DFT results

- Cu(111) (clean) vs. a-HfO₂ (6.7 OH nm⁻²), initial uptake of MoO2Cl2 after the inhibitor acetylacetone (enol) (100 Pa; a layer with a one-molecule gap in each cell wherever it stays), precursor at 10 Pa: transition-state theory on rev-vdW-DF2//r2SCAN+rVV10 (no better than guessing on published processes) (remark: this method missed its lab check on sticking probabilities; first steps on ideal surfaces, not a film's selectivity; one patch of a glass that a learned potential made; the limits are for a further step that takes 1 s or no time; this approach missed its lab check on selectivity; uptake on Cu(111) may be too high; uptake on HfO2 is rough) lower limit of log10 of the uptake rate on Cu(111) over that on HfO2 (250 °C) -5.1, upper limit of log10 of the uptake rate on Cu(111) over that on HfO2 (250 °C) 0.9